Computed values

## monoclinic ZrO2 in P21/c, Ga on Zr's site next to a vacancy of O, charge -2, spin 1/2, on the O site with 3 Zr at a mean 2.09 Å, about C1 symmetry, nucleus: Zr with 7 O at 2.05 to 2.28 Å, 3.38 Å from the atom with the most spin
HSE results
remark: hardly checked against measurements for such a metal; much of the isotropic part may be the PAW potential's error; the isotropic part is numerically unsure by about 3 MHz; the orbital term is left out, and may be large; the isotropic part lacks core polarization
isotropic component of the ⁹¹Zr hyperfine tensor: 7.48 MHz